Simulation summary

ωB97M-V/SMD//B3LYP-D4 run on the aqueous cleavage of the Si-N bond of SiF3-N(SiH3)2 (a cluster model of silicon nitride) by H3PO4, 4 further explicit waters, etchant at 1 mol/L, associative path (remark: this method missed its lab check) finished: Gibbs energy of the reactant complex relative to the separated reactants (25 °C) = 23.0 kJ/mol, Gibbs energy of the first transition state relative to the separated reactants (Si-O forms, 25 °C) = 24.9 kJ/mol, Gibbs energy of the first intermediate relative to the separated reactants (adduct, 25 °C) = 1.9 kJ/mol, Gibbs energy of the second transition state relative to the separated reactants (H transfer, 25 °C) = 35.3 kJ/mol, Gibbs energy of the second intermediate relative to the separated reactants (adduct, 25 °C) = 17.9 kJ/mol, Gibbs energy of the third transition state relative to the separated reactants (Si-N breaks, 25 °C) = 22.5 kJ/mol
ωB97M-V/SMD//B3LYP-D4 run on the aqueous cleavage of the Si-O bond of SiF3-OSi(OH)3 (a cluster model of SiO2) by H3PO4, 6 further explicit waters, etchant at 1 mol/L, associative path (remark: this method missed its lab check) finished: Gibbs energy of the reactant complex relative to the separated reactants (25 °C) = 16.5 kJ/mol, Gibbs energy of the first intermediate relative to the separated reactants (adduct, 25 °C) = 12.6 kJ/mol, Gibbs energy of the second transition state relative to the separated reactants (Si-O forms, 25 °C) = 24.0 kJ/mol, Gibbs energy of the second intermediate relative to the separated reactants (adduct, 25 °C) = 4.3 kJ/mol, Gibbs energy of the third transition state relative to the separated reactants (H transfer, 25 °C) = 23.7 kJ/mol, Gibbs energy of the third intermediate relative to the separated reactants (adduct, 25 °C) = 15.5 kJ/mol